PrAlH6 (R-3m, No. 166), n-type conduction
functional: r2SCAN + SOC
maximum power factor per unit relaxation time (PF/τ) for Seebeck magnitudes ≥ 100 μV/K at room temperature: 14 ×10¹⁰ W/(m K² s)

CaGe(PO4)2 (C2/c, No. 15)
functional: r2SCAN
electronic contribution to the dielectric constant: 2.86
ε_ion: 5.57
optical refractive index: 1.69
Δn: 0.021
below-bandgap Fresnel reflectance: 0.066
high-frequency polarizability α∞: 12.7 Å³ per formula unit

GaSnF5 (C2/c, No. 15), hole-type charge carriers
functional: HSE06 + SOC
maximum power factor divided by relaxation time at room temperature: 19 ×10¹⁰ W/(m K² s)
maximum power factor divided by relaxation time at 600 K: 26 ×10¹⁰ W/(m K² s)
maximum power factor divided by relaxation time at 900 K: 29 ×10¹⁰ W/(m K² s)

Ag2Zn2TeO6 (C2/m, No. 12)
functional: r2SCAN
energy above the hull (EAH): 30 meV atom⁻¹
cohesive energy of the solid: 3.60 eV per atom
density: 6.18 g/cm3
ΔEf with SOC: -1.044 eV per atom